Calculations on the point defect V_{Rh} (q = 0) in Al8 Cu1 Rh2 (C2/m, monoclinic) (33-atom supercell, referenced to the pure elements) with r²SCAN+rVV10+SOC yield a formation enthalpy of 3.80 eV.
With r2SCAN, we obtain for the point defect La_{Rh} (q = 0) in La1 N1 Rh1 Si1 (P4/nmm, tetragonal) (supercell size: 32 atoms) a N(E) within ~0.4 eV of E_F of 0.332 states/eV per atom.
Calculations on Al1 Ba1 Ge1 Hg1 Zn1 (C2, monoclinic) with r2SCAN yield an average volume per atom of 23.5 Å³ per atom.
Calculations on Au substituting for Ni in Pd2Ni2GeSi (P4mm) (1 in 8) with r2SCAN yield an a of 3.615 Å, a lattice constant c of 6.179 Å, a ⟨d_NN⟩ (dopant site, 12-fold coordination) of 2.668 Å and a relative change in mean atomic volume of 3.257 %.
Calculations on the point defect Ag_{In} in In2 Rh3 Y3 (P63/mcm, hexagonal) (1 of 8 replaced) with BEEF-vdW yield a N(E) within ~0.4 eV of E_F of 0.670 states/eV per atom.
Calculations on the Ag1 Br2 Cs1(0 0 1) surface (P4/nmm, tetragonal) (t_film = 10.1 Å) with PBEsol+D3(BJ) yield an ionization potential (IP) of 5.03 eV.
With HSE06, we obtain for Zr substituting for Sc in ScPt2Si2 (P4/nmm) (1 in 8) (remark: doubtful: it includes the strain energy of another functional's geometry) a ΔE_sub of 0.07 eV.
With LDA, we obtain for the As4 Si2 Sr3(0 0 1) surface (C2/c, monoclinic) (t_film = 9.3 Å) an E_vac − E_CBM of 3.15 eV.
Calculations on Pb8Bi4I3Br (R-3m) with HSE06 (remark: doubtful: it includes the strain energy of another functional's geometry) yield an E_mix (ref. Pb2BiI and Pb2BiBr, both R-3m) of 2.784 meV per atom.
Calculations on the Cd1 K2 S4 Sn1(1 0 0) surface (C2, monoclinic) (t_film = 14.2 Å) with PBEsol yield a surface energy σ of 0.23 J m-2.
With PET-OMat-S (machine-learned potential), we obtain for Sc6SiGe2Br6 (C2/m) (remark: doubtful: it includes the strain energy of another functional's geometry) an E_mix (ref. Sc2GeBr2 and Sc2SiBr2, both R-3m) of -0.180 meV per atom.
With PBEsol, we obtain for Au substituting for Ir in Y2IrNi3 (R-3m) (1 in 4) a N(E) within ~0.4 eV of E_F of 0.780 states/eV per atom.
With HSE06, we obtain for the point defect V_{B} (q = 0) (site 2 of 3) in chromium diboride (P63/mmc, hexagonal) (supercell size: 48 atoms) a N(E) within ~0.4 eV of E_F of 0.277 states/eV per atom.
With r2SCAN, we obtain for C1 N4 Nb1 W4 (P3m1, trigonal) an E_form of -0.37 eV per atom.
With r2SCAN, we obtain for the Mo3 N1 Zn2(0 0 1) surface (P4132, cubic) (t_film = 10.1 Å) an average distance from each atom to its closest neighbor of 2.209 Å, a slab thickness between the outermost nuclei of 9.257 Å and a shortest interatomic distance d_min of 1.962 Å.
Calculations on CaTlI3 (P21/m) with HSE06 yield a calculated electronic band gap of 3.91 eV.
With r2SCAN, we obtain for the point defect In_{Sn} (site 2 of 2) in Hg1 Sb4 Sn2 Zn1 (I-4, tetragonal) (1 of 8 replaced) a ΔE_sub of -0.21 eV.
Calculations on Bi3 O2 Sb1 Sr8 (Amm2, orthorhombic) with M06-SX (remark: doubtful: a reported test of magnetic order or of stability may not show what is said of it) yield a calculated electronic band gap of 1.50 eV.
With PBEsol, we obtain for the Ge1 Nb1 Pt1(0 0 1) surface (Pnma, orthorhombic) (t_film = 11.2 Å) a N(E) within ~0.2 eV of E_F of 0.657 states/eV per atom.
With r²SCAN+SOC, we obtain for the point defect V_{Sn} (q = 0) in Cu1 Ni1 Pd4 Sn2 (Pmmm, orthorhombic) (32-atom supercell, referenced to the pure elements) (remark: doubtful: it includes the strain energy of another functional's geometry) a formation enthalpy of 2.25 eV.
With HSE06, we obtain for the point defect V_{Y} (q = 0) in Cu1 Rh3 Y2 (R-3m, rhombohedral) (24-atom supercell, referenced to the pure elements) (remark: doubtful: it includes the strain energy of another functional's geometry) a formation enthalpy of 1.90 eV.
Calculations on the Br2 Cl4 Cs2 S1(1 0 1) surface (I4/mmm, tetragonal) (t_film = 11.9 Å) with PET-OMat-S (machine-learned potential) yield a surface energy σ of 0.04 J m-2.
With HSE06, we obtain for the point defect Cl_{Ge} (site 2 of 2) in 4H-germanium (1 of 72 replaced) (remark: doubtful) a calculated largest eigenvalue gap in the neighborhood of the Fermi level of 0.543 eV and a calculated occupied-unoccupied gap of 0.000 eV.
With HSE06, we obtain for a thin (100)-oriented layer of Fe1 Pt8 (around 8 Å thick, {110} surface in the parent cubic setting) a N(E) within ~0.2 eV of E_F of 0.507 states/eV per atom, a degree of spin polarisation around E_F of -12.03 % and a largest on-site spin moment of 3.798 Bohr magnetons.
Calculations on the point defect V_{Cd} (q = 0) (site 2 of 3) in Cd7 Hg1 S2 Se6 (P3m1, trigonal) (32-atom supercell, referenced to the pure elements) with WC (remark: doubtful: it includes the strain energy of another functional's geometry) yield a formation enthalpy of 3.42 eV.
With r2SCAN, we obtain for a thin (100)-oriented layer of Ca1 Ir2 Sc1 Ta1 (ca. 9 Å thick) a workfunction of 3.50 eV.
Calculations on the C1 N4 Y5(11-20) surface (R-3m, rhombohedral) (t_film = 6.9 Å) with HISS yield an ionization potential (IP) of 3.22 eV.
With r2SCAN, we obtain for the B2 Ir1 La1 Ru1(1 0 0) surface (I-4m2, tetragonal) (t_film = 5.9 Å) (remark: doubtful) a N(E) within ~0.2 eV of E_F of 0.558 states/eV per atom.
With LDA, we obtain for ScCuSe2 (P2/m) an E_form of -1.17 eV per atom.
Calculations on the (11-20) surface of NaLi2LaP2 (P-3m1) (6.4 Å film) with MS0 yield an E_vac − E_CBM of 2.63 eV.
Calculations on a (0001) film of Nb4W3 (about 13 Å thick ({111} on the underlying cubic axes), with V for the outermost W) with PBEsol yield an average distance from each atom to its closest neighbor of 2.653 Å, a thickness t measured between outermost atomic centres of 11.30 Å and a minimum distance d_min from a substitution site to any atom in the rest of the slab of 2.440 Å.
Calculations on the point defect Cu_{Pt} (q = 0) (next to 3 Au, 6 Cu and 3 Pt) in Au2 Cu4 Pt3 (C2/m, monoclinic) (36-atom supercell, referenced to the pure elements) with PET-OMat-S (machine-learned potential) yield a formation enthalpy of -0.09 eV.